Simulation summary

compound & space group & system & method & remark & result & experiment \\
\hline
barium palladium oxide (BaPdO3) & #221 & - & r2SCAN meta-GGA & - & shear modulus 68 GPa; Young's modulus 175 GPa & - \\
Ba2O5Se & #12 & - & r2SCAN0 & without LO-TO splitting & highest zone-center phonon 937 cm-1 & - \\
Ag2TeO3 & P21/c & - & TASK & - & calculated excess of the least direct gap over the band gap in TASK 0.17 eV & - \\
alpha-MoMnO4 & - & - & r2SCAN+U+rVV10, with HSE06's ε∞ & - & static dielectric constant 8.4 & static permittivity 8.5 (ceramic, microwave frequency) \\
MgHgTe2 & I-42d & carriers: holes & full matrix elements in PBEsol, on HSE06's bands & - & hole mobility from full matrix elements 57 cm²/(V s) & - \\
Al2Se3 & Cc & - & r2SCAN meta-GGA & - & electronic permittivity by r2SCAN 5.34 & - \\
cesium zinc fluoride (Cs2Zn3F8) & #65 & - & r2SCAN meta-GGA & - & magnetic moment 0.00 μB/atom & - \\
barium gallium oxide (BaGa12O19) & #194 & - & r2SCAN+rVV10 & - & magnetic moment 0.00 μB/atom & - \\
chromium iridium oxide (CrIrO4) & #65 & wavelength: 633, thickness: 10 & r2SCAN meta-GGA & - & least plasma energy over polarisations 2.19 eV; ratio of the second-greatest to the greatest of the three principal plasma energies 0.93; reflectance at 633 nm 19 %; plasmonic quality −ε1/ε2 at 633 nm 0.00; lightness L* 48; redness a* 9 & - \\
potassium beryllium tin telluride (K2BeSnTe4) & #121 & - & PBE0 & - & formation energy -0.70 eV/atom & - \\
Sc4OsPt3 intermetallic & #123 & - & r2SCAN meta-GGA & - & shear modulus 45 GPa; Young's modulus 123 GPa & - \\
Y5Hf3N8 & R-3m & temperature: 1600 & PET-MAD, by classical dynamics at 300 K & - & linear thermal expansion at 300 K in dynamics under a universal potential 9.5 10⁻⁶/K & - \\